Computed values

When 2L WSSe (SeWS–SWSe, AbA BcB stacking) (stacking listed bottom to top, anions in uppercase, under an out-of-plane electric field D/ε0, positive pointing up, fixed atomic positions) is calculated with LDA (remark: not checked against measurements), the α_⊥/(ε_0A) (electronic polarizability normalized by area A, slope of potential step vs. field) is 10.80 Å.
When 3-layer MoS2 with AbA CaC AbA stacking (stacking listed bottom to top, anions in uppercase, under an out-of-plane electric field D/ε0, positive pointing up, fixed atomic positions) is calculated with HSE06 on r2SCAN+rVV10 geometries (remark: not checked against measurements), the α_⊥/(ε_0A) (electronic polarizability normalized by area A, slope of potential step vs. field) is 15.21 Å.